Simulation summary

According to harmonic transition-state theory on optB88-vdW//rev-vdW-DF2, the reaction SiH2F* → SiHF* + H* on Mo(321) (remark: the same calculation in rev-vdW-DF2 missed its lab check on barriers) has a log10 k<sub>f</sub>(200 °C) in s⁻¹ of 12.8, a log10 k<sub>f</sub>(300 °C) in s⁻¹ of 12.9, a log10 k<sub>f</sub>(400 °C) in s⁻¹ of 13.0 and a log10 of the reverse reaction rate per site in s⁻¹ at unit coverages and 300 °C of 9.1.
At the harmonic transition-state theory on rev-vdW-DF2 level, cyclo[C(CH<sub>2</sub>)CCCCHCH](ads) + O(ads) → cyclo[C(CH)CCCCHCH](ads) + OH(ads) on Ru(10-15) (remark: this method missed its lab check on barriers) shows a log₁₀(k<sub>1</sub>/s⁻¹), forward step, per site with θ = 1 for each adsorbed reactant, T = 200 °C of -2.0, a log₁₀(k<sub>1</sub>/s⁻¹), forward step, per site with θ = 1 for each adsorbed reactant, T = 300 °C of 0.7, a log₁₀(k<sub>1</sub>/s⁻¹), forward step, per site with θ = 1 for each adsorbed reactant, T = 400 °C of 2.6 and a log10 of the reverse reaction rate per site in s⁻¹ at unit coverages and 300 °C of 4.2.